| Crystal | Case | Method | Remark | Lowest segregation energy E_seg,min with respect to the most stable solute site in bulk Ir (negative if bound) [eV] |
|---|---|---|---|---|
| Mn at the (114)[1-10] Σ9 STGB of fcc Ir | solute coverage 0.8 atoms/nm² | DFT-PBEsol | the same calculation in r2SCAN missed its lab check; a lower structure may exist | -0.06 |